First-principles data

Within r2SCAN meta-GGA, Mg2HfZr9 in P4/mmm is found to have a reflectance (450 nm) of 54 %, a reflectance (550 nm) of 56 %, a reflectance (633 nm) of 61 % and a reflectance (650 nm) of 61 %.

BaAg6Si2 in P4/mmm, tetragonal was studied in r2SCAN meta-GGA, where its reflectance (450 nm) equals 58 %, its reflectance (550 nm) equals 56 %, its reflectance (633 nm) equals 58 % and its reflectance (650 nm) equals 58 %.

CaPd2P in Cmcm was studied in r2SCAN meta-GGA, where its reflectance (450 nm) equals 38 %, its reflectance (550 nm) equals 43 %, its reflectance (633 nm) equals 47 % and its reflectance (650 nm) equals 48 %.

Within r2SCAN meta-GGA, GdAu in Cmcm, orthorhombic is found to have a reflectance (450 nm) of 51 %, a reflectance (550 nm) of 57 %, a reflectance (633 nm) of 61 % and a reflectance (650 nm) of 62 %.

ScFeRhIr in F-43m, cubic was studied in r2SCAN meta-GGA, where its reflectance (450 nm) equals 55 %, its reflectance (550 nm) equals 54 %, its reflectance (633 nm) equals 57 % and its reflectance (650 nm) equals 58 %.

Within r2SCAN meta-GGA, Ti2TaNb8 in C2/m is found to have a reflectance (450 nm) of 52 %, a reflectance (550 nm) of 52 %, a reflectance (633 nm) of 58 % and a reflectance (650 nm) of 61 %.

Within r2SCAN meta-GGA, ScAu4Si2 in Cmmm, orthorhombic is found to have a reflectance (450 nm) of 53 %, a reflectance (550 nm) of 53 %, a reflectance (633 nm) of 57 % and a reflectance (650 nm) of 57 %.

Mg3Ir2Al in Fd-3m, cubic was studied in r2SCAN meta-GGA, where its reflectance (450 nm) equals 53 %, its reflectance (550 nm) equals 53 %, its reflectance (633 nm) equals 54 % and its reflectance (650 nm) equals 54 %.

La2Ag3Au4 in Fmmm, orthorhombic was studied in r2SCAN meta-GGA, where its reflectance (450 nm) equals 46 %, its reflectance (550 nm) equals 53 %, its reflectance (633 nm) equals 58 % and its reflectance (650 nm) equals 59 %.

Within r2SCAN meta-GGA, SrPtSn3 in I4mm, tetragonal is found to have a reflectance (450 nm) of 56 %, a reflectance (550 nm) of 55 %, a reflectance (633 nm) of 55 % and a reflectance (650 nm) of 54 %.

Ca2CuIrN2 in Pmmm, orthorhombic was studied in r2SCAN meta-GGA, where its reflectance (450 nm) equals 35 %, its reflectance (550 nm) equals 39 %, its reflectance (633 nm) equals 43 % and its reflectance (650 nm) equals 43 %.

YSe2S in Cmcm, orthorhombic was studied in r²SCAN+rVV10, where its reflectance (450 nm) equals 51 %, its reflectance (550 nm) equals 69 %, its reflectance (633 nm) equals 69 % and its reflectance (650 nm) equals 70 %.